Calculated properties

Task: estimate the r²SCAN with HSE06's shift result for amorphous B–C (19 at.% B and 81 at.% C, mass density 2.933 g cm⁻³) (remark: a learned potential made the glass; this method failed a lab check: refractive index).
Answer: RI at 633 nm 3.309

Q: What does r²SCAN with HSE06's shift give for amorphous SiCN (atomic ratio Si:C:N = 35:49:16, mass density 2.372 g cm⁻³) (remark: a learned potential made the glass; this method failed a lab check: refractive index)?
A: The RI at 633 nm is 2.568.

Task: estimate the r²SCAN with HSE06's shift result for amorphous Si₀.₃₀₃B₀.₁₆₉N₀.₅₂₈:H (11 at.% H, mass density 1.827 g cm⁻³) (remark: a learned potential made the glass; this method failed a lab check: refractive index).
Answer: RI at 633 nm 1.773

Q: What does r²SCAN with HSE06's shift give for amorphous SiBCN (atomic ratio Si:B:C:N = 5:26:45:24, mass density 2.987 g cm⁻³) (remark: a learned potential made the glass; this method failed a lab check: refractive index)?
A: The RI at 633 nm is 2.814.

Task: estimate the r²SCAN with HSE06's shift result for amorphous SnGaInGeOx (Sn:Ga:In:Ge = 28:26:26:20) (remark: a learned potential made the glass).
Answer: RI at 633 nm 1.992

Task: estimate the r²SCAN with HSE06's shift result for amorphous B–N (55 at.% B and 45 at.% N, mass density 2.973 g cm⁻³) (remark: a learned potential made the glass; this method failed a lab check: refractive index).
Answer: RI at 633 nm 2.380

Task: estimate the r²SCAN with HSE06's shift result for amorphous H35Si30N25O10 at 2.206 g/cm³ (remark: a learned potential made the glass; this method failed a lab check: refractive index).
Answer: RI at 633 nm 1.838

Task: estimate the r²SCAN with HSE06's shift result for amorphous C50Si50 at 2.539 g/cm³ (remark: a learned potential made the glass; this method failed a lab check: refractive index).
Answer: RI at 633 nm 2.868

Task: estimate the r²SCAN with HSE06's shift result for amorphous B–C–N (5 at.% B, 90 at.% C and 5 at.% N, mass density 3.162 g cm⁻³) (remark: a learned potential made the glass; this method failed a lab check: refractive index).
Answer: RI at 633 nm 2.948